Crystal; Space group; System; Method; Result; measured
tetragonal ordered Zn0.5Hg0.5Se; P-4m2; -; r²SCAN; computed band gap 0.27 eV; -
monoclinic Al3As2GaN2; Cm; biaxial ε_∥ = -1.5%, (010) plane; AM05; DOS near E_F (about ±0.2 eV) 0.031 states/eV per atom; -
tetragonal niobium(II) oxide; I-4m2; -; r²SCAN; "ρ 7.175 g cm⁻³; ⟨d_NN⟩ 2.132 Å; average Nb-site bond length (4 nearest neighbors) 2.132 Å"; NbO (cubic, Pm-3m): density = 7.3 g/cm³ (theoretical density)
Cu3As; Pm-3m; -; B3LYP; computed direct gap E_g,dir 2.306 eV; -